First-principles data

- α-cristobalite SiO2(101) with 4.9 single silanols per nm², band of the rock of CH3 bonded to Si (the highest in wavenumber of 4 such; one mode per cell) at the reacting site after the step O-H* + SiMe3Cl → O-SiMe2Cl* + CH4, 1.6 nm² cell: rev-vdW-DF2 (remark: such values missed their lab check in r2SCAN+rVV10; the product may have lower forms) harmonic frequency 849 cm⁻¹
- amorphous In-Ga-Zn oxide (In:Ga:Zn = 5:1:6), O atom (neighbours Ga at 1.83 Å (which has 4 O), Zn at 1.96 Å (4 O), In at 2.04 Å (5 O)), defect-free, quenched sample 1, 1 eV broadening, energy scale calibrated to ZnO's measured peak: LAK with a full core hole on r2SCAN geometries (remark: such values missed their lab check; a learned potential made the glass) O K-edge absorption onset at a cross section of 0.25 Mb 532.06 eV, O K-edge XAS intensity-weighted average energy (IWAE, 528–548 eV) 538.56 eV, O K-edge XAS peak position (1st of 2 peaks) 533.6 eV, photon energy of O K-edge absorption peak 2 of 2 537.2 eV
- pseudomorphic Mg on clean cubic TaN(100): r2SCAN+rVV10 biaxial strain ε vs. fcc (100) at equal volume per atom (tensile > 0) -2.1 %
- surface reaction Ti(NH)F₄* + H* ⟶ Ti(NH)F₃* + HF* on the N/Ti-terminated TiN(100) slab: RPBE//rev-vdW-DF2 (remark: a reactant or product has no intact minimum) reaction barrier referenced to the separately adsorbed reactants 1.21 eV
- copper (space group Fm3̄m), tungsten diffusion via vacancies, substituting for Cu, as a complex with a vacant Cu site: PBEsol on r2SCAN geometries (remark: not checked against measurements) 3D migration barrier 1.13 eV, energy of the highest solute–vacancy exchange transition state above the lowest-energy solute–vacancy pair 1.13 eV, solute–vacancy binding energy (positive = attractive) 0.06 eV
- a free-standing (001) film of 3 cation layers cut from tetragonal (P42/nmc) ZrO2, indexed on a 3.6 × 3.6 × 5.2 Å cell, bare: r2SCAN+rVV10 (remark: not checked against measurements) effective coordination number (ECN) in cation layer 1 from the surface, top and bottom averaged 4.5, effective coordination number (ECN) in cation layer 2 from the surface, top and bottom averaged 5.1
- a-HfO₂ surface (6.7 OH·nm⁻²) in the final state of MoF₆ → MoF₅* + F* (whose relaxed geometry includes transfer of one O from the surface to Mo), reaction MoOF5* + H2 → MoHF5(OH)*, 1.19 nm² supercell, gas pressure 10 Pa: transition-state theory on optB88-vdW//r2SCAN+rVV10 (remark: not checked against measurements; one patch of a glass that a learned potential made; the precursor's own reaction is doubtful; the product can fall back, so it assumes a further step that takes 1 s; with estimated vibrations) log10(r_net / s⁻¹) per site at 150 °C, competing reactions neglected -24.0, log10(r_net / s⁻¹) per site at 250 °C, competing reactions neglected -21.3, log10(r_net / s⁻¹) per site at 350 °C, competing reactions neglected -19.5, log10(r_net / s⁻¹) per site at 450 °C, competing reactions neglected -18.2
- zinc-blende indium monophosphide (space group F4̄3m), phosphorus self-interstitial (Pᵢ), charge +2, spin 1/2, about C3v symmetry, nucleus: In with 4 P at 2.55 to 2.57 Å, 5.76 Å from the atom with the most spin: hybrid DFT (HSE06) (remark: this charge is never the stable one) atomic spin population (Voronoi partitioning) 0.011 electrons, l = 0 projected spin population in the atom's PAW sphere 0.002 electrons, p-projected spin magnetization within the atom's PAW sphere 0.010 electrons
- anatase TiO2 with 3 Ga for Ti and 1 interstitial Ga in 12 formula units, lowest arrangement found, stress-free, space group P1, the ideal anatase cell's axes a ≤ b: PBEsol on r2SCAN+rVV10 geometries (remark: not checked against measurements) ⟨Z*aa⟩ of O -2.81 e, mean Born effective charge Z*bb of O -2.78 e, average c-axis Born charge of oxygen -2.56 e
- transition state for the gas-phase silylation reaction SiH₂Cl₂ + SiHCl₃ → SiH₂ClSiCl₃ + HCl, on the singlet surface: ωB97X-D3(BJ) d(H–Cl) of the forming bond 1.69 Å, Mayer bond order of the incipient H···Cl bond 0.30
- loss of one F atom from adsorbed AlClF₂ to the surface, forming AlClF* and F*, on Al-terminated Al₃Ta(110): r2SCAN+rVV10//rev-vdW-DF2 (remark: this method puts whole depositions too far uphill) ΔrE for separately adsorbed species 0.89 eV
- indium gallium zinc oxide (space group P2/m), mercury substituting for gallium (Hg(Ga)), cation-ordered cell, M = 0 μB at charge +1, M = 1 μB at charge 0: HISS ΔQ (+1/0) 1.79 amu^½ Å, largest single-atom relaxation between charge states +1 and 0 0.15 Å
- LiNbO3 (space group R3c), LiNbO3-type structure, in shear on (11-20) along [1-100], other stresses relaxed: DFT (r2SCAN) minimum eigenvalue of the acoustic tensor at 15.8% shear strain 10.9 GPa
- H₃O⁺-assisted hydrolytic Si–C bond rupture in aqueous medium (SiF₃-CH₂SiH₃ cluster for SiC or SiCO), associative attack at 1 molar etchant, with 3 more water molecules included explicitly: ωB97M-V/SMD//B3LYP-D4 (remark: this method missed its lab check; probably too high, as the hydronium must stay beside the bond) Gibbs free energy of association of the separated reactants into the reactant complex at 25 °C 38.1 kJ mol⁻¹, ΔG(INT) vs. separated reactants (adduct, 25 °C) 65.2 kJ mol⁻¹, Gibbs energy of the second transition state relative to the separated reactants (Si-O forms, Si-C breaks and 3 H transfers, 25 °C) 182.1 kJ/mol, relative free energy of the product complex (PC) at 25 °C, with the sum of the isolated reactants set to zero -22.4 kJ mol⁻¹
- [Zn(C₆H₅O₇)(H₂O)₃]⁻ anion in water, octahedral, singlet, ligand bound by 1 alcohol OH and 2 carboxyl O, protonated at coordinated alcohol O; ligand, in any protonation state: citrate: B3LYP-D4/C-PCM with no outer waters highest ν_harm 3826 cm⁻¹
- Al + Sb system (two neutral atoms in free space), zero of energy at infinitely separated atoms, lowest electronic state obtained: scalar-relativistic PBE0 (remark: not checked against measurements) interatomic potential energy U(r) at r = 2 Å 0.285 eV, interatomic potential energy U(r) at r = 2.2 Å -1.205 eV, interatomic potential energy U(r) at r = 2.4 Å -1.762 eV
- Ta₄AlC₃ (space group P6₃/mmc), r2SCAN lattice parameters and atomic positions: r2SCAN + spin-orbit coupling Sharvin conductance per unit area through the (0001) plane 0.301 ×10¹⁵ S/m², Sharvin conductance per unit area through the (101̄0) plane 0.403 ×10¹⁵ S/m², Sharvin conductance per unit area through the (112̄0) plane 0.411 ×10¹⁵ S/m², Sharvin conductance per unit area through the (101̄1) plane 0.403 ×10¹⁵ S/m²
- gas-phase reaction AlF3 + H2S → AlF2(SH) + HF: transition-state theory on ωB97M-V//PBE0-D3(BJ) (remark: not checked against measurements; the saddle lies below the separated products; the barrier from the reactants' complex may be much higher) base-10 logarithm of the per-molecule reaction rate in s⁻¹ at 200 °C and p(co-reactant) = 100 Pa 0.3, base-10 logarithm of the per-molecule reaction rate in s⁻¹ at 300 °C and p(co-reactant) = 100 Pa 1.5, base-10 logarithm of the per-molecule reaction rate in s⁻¹ at 400 °C and p(co-reactant) = 100 Pa 2.4
- aluminium nitride (space group P6₃mc), wurtzite-type, compressed along [101̄0] with transverse and shear stresses relaxed to zero: DFT (r2SCAN) energy increase ΔE over the unstrained state at 0.8% compressive strain 0.7 meV per atom, energy increase ΔE over the unstrained state at 2% compressive strain 4.6 meV per atom, energy increase ΔE over the unstrained state at 4% compressive strain 18.4 meV per atom, energy increase ΔE over the unstrained state at 6% compressive strain 41.3 meV per atom, energy increase ΔE over the unstrained state at 8% compressive strain 72.7 meV per atom, energy increase ΔE over the unstrained state at 10% compressive strain 111.9 meV per atom
- bare RuAl(110), Si atom (bonded to 4 O, and to Ru of the surface) of intact adsorbed Si(OEt)4, coverage 1.00 per nm²: r2SCAN ΔSCF on r2SCAN+rVV10 geometries (remark: its lab check passed, but had no case like this; at best metastable, as a reacted form is lower) silicon 2p3/2 electron binding energy below the Fermi level after calibration against a single experimental peak 101.27 eV
- thermal ALD of Ru on Ru(0001) from RuCp2, then O2, then NH3, doses: 10 Pa for 2 s then 100 Pa for 10 s then 100 Pa for 10 s, with 5 s purges: a mean-field microkinetic model on optB88-vdW//rev-vdW-DF2 (worse than guessing on published processes) (remark: this model missed its lab check; the model has no sink for the precursor's carbon, so any that stays limits growth; no growth of Ru, with solid RuO2 favoured; that may be false, as this functional puts deposition too far uphill) net growth per cycle of ruthenium at a deposition temperature of 100 °C 0.00 atoms/nm², net growth per cycle of ruthenium at a deposition temperature of 200 °C 0.00 atoms/nm²
- Σ21 (4-21)[11-2] symmetric tilt grain boundary in diamond-cubic C: DFT (r2SCAN) (remark: not checked against measurements) W_sep (work of separation) 5.89 J/m2
- S + Pd system (two neutral atoms in free space), lowest-lying state found, classical elastic scattering, repulsive part of the interaction, vs. relative kinetic energy: scalar-relativistic MP2 (remark: not checked against measurements) momentum transfer cross-section σmt at a collision energy of 100 eV 3.65 Å², momentum transfer cross-section σmt at a collision energy of 300 eV 2.33 Å², momentum transfer cross-section σmt at a collision energy of 1000 eV 1.23 Å², momentum transfer cross-section σmt at a collision energy of 3000 eV 0.597 Å²
- amorphous InGaZnO_x (In/Ga/Zn molar ratio 2/1/2), O atom (bonded to 3 Zn; 3.18 Å from the defect) at interstitial H (charge -1; as H on metal; nearest metals In at 1.9 Å, In at 2.0 Å, Zn at 3.1 Å, Zn at 3.2 Å and In at 3.3 Å): HSE06 on r2SCAN geometries (remark: such values missed their lab check; a learned potential made the glass; the structure isn't a minimum in HSE06; usually not the lowest form at this charge) nuclear quadrupole coupling constant C_Q of ¹⁷O 3.14 MHz